Simulation summary

With GW (G0W0 from r2SCAN), we obtain for NaLi2AgHfS4 (No. 111) a calculated band gap E_g of 4.34 eV. Calculations on HfTi2AlC4 (Pmmm) with PET-OMAD-S (machine-learned potential) yield a frequency of the lowest Γ-point optical mode (negative values denote imaginary frequencies) of 114.0 cm⁻¹. Calculations on Sc3GaAlN5 (No. 160) (+1.5% uniaxial strain along [0001]) with r²SCAN yield an avg. transverse strain ε_T of -0.360 %. With HSE06, we obtain for BeHg3S2Te2 (R3m) a calculated band gap E_g of 0.00 eV. Calculations on CSi3 (No. 31) with r2SCAN+SOC yield a density of states N(E) averaged over approximately E_F ± 0.2 eV of 0.079 states/eV per atom. Calculations on Sc4OSe3 (No. 65) with PBEsol (remark: doubtful) yield an electron-phonon resistivity at 300 K of 100.9 μΩ-cm. With r²SCAN, we obtain for Pt4Pd (R-3m) (remark: without LO-TO splitting) a highest-frequency Γ mode without LO–TO splitting of 201 cm⁻¹. With r²SCAN, we obtain for BaRuIrAs2 (No. 119) a cell parameter a of 4.118 Å, a cell length c of 12.73 Å, a mass per unit volume of 8.931 g/cm^3 and a mean nearest-neighbour (NN) spacing of 2.641 Å. With r²SCAN, we obtain for K4SeTe (No. 166) a maximum zone-centre phonon frequency ω_max of the modelled cell of 127.1 cm⁻¹. Calculations on YNi2Zn4 (I4/mmm) with HSE06 yield an atomic volume of 14.8 Å³/atom. With r²SCAN, we obtain for Sr3Al2S6 (No. 139) an atomic volume of 23.3 Å³/atom. With PBEsol, we obtain for LuAgO (P4/nmm) a density of states N(E) averaged over approximately E_F ± 0.2 eV of 0.178 states/eV per atom.